Calculated properties

crystal  space group  theory  result
Cd2Sn2Bi3Sb  C2, No. 5  r²SCAN  mean nearest-neighbour (NN) distance of bismuth for a coordination number of 4 2.920 Å; mean nearest-neighbour (NN) distance of antimony for a coordination number of 4 2.834 Å
B5P2AsBiSb  P1  HSE  mean nearest-neighbour (NN) distance of bismuth for a coordination number of 4 2.317 Å
Rh2BiPS2  P21  HSE  mean nearest-neighbour (NN) distance of bismuth for a coordination number of 4 2.581 Å; mean nearest-neighbour (NN) distance of phosphorus for a coordination number of 4 2.345 Å